Calculated properties

Crystal, Symmetry, System, measured, Method, Result
NaAuTlAs, "Ama2, no. 40", no spin, -, r²SCAN+rVV10, shear modulus 4 GPa; Young's modulus 10 GPa
Ba2HfNbO6, "Fm-3m, no. 225", -, -, r²SCAN, formation energy -3.35 eV/atom
YAu2Ge2, "I4/mmm, no. 139", -, -, r²SCAN, density 10.54 g/cm³; energy above competing phases 93 meV/atom; cohesive energy 4.23 eV/atom; states at Fermi level 0.24 per eV per atom
Ca2ScInS4, "Cmmm, no. 65", -, -, r²SCAN+rVV10, magnetic moment 0.00 μB/atom
Cs2K2NiO4, "Pmmn, no. 59", -, -, r²SCAN, density 3.93 g/cm³; cohesive energy 3.34 eV/atom
wurtsalt ZnZrN2, "P3m1, no. 156", -, -, r²SCAN, formation energy -1.12 eV/atom
La2O2Se, "P-3m1, no. 164", -, -, r²SCAN+rVV10, shear modulus 52 GPa; Young's modulus 133 GPa
NaInTe2, "I-42d, no. 122", -, -, r²SCAN, electronic permittivity by r2SCAN 5.73
tetragonal BiOI, -, -, "smallest direct gap = 1.94 eV (298 K, optical absorption)", HSE, theoretical least direct gap 2.62 eV
SrEuAs, "I4/mmm, no. 139", -, -, r²SCAN, density 5.71 g/cm³; energy above competing phases 32 meV/atom; cohesive energy 3.41 eV/atom; states at Fermi level 0.34 per eV per atom
KGaSn2S6, P1, -, -, "the learned potential PET-MAD, at its own relaxed structure and not DFT's", "volume in a learned potential, at its own relaxed structure 26.88 Å³ per atom; formation energy in a learned potential, at its own relaxed structures -0.771 eV per atom; energy above rivals in a learned potential, at its own relaxed structures 20 meV per atom"
La3SnC, Pm-3m, -, -, r²SCAN, density 6.38 g/cm³; cohesive energy 5.15 eV/atom; states at Fermi level 0.484 per eV per atom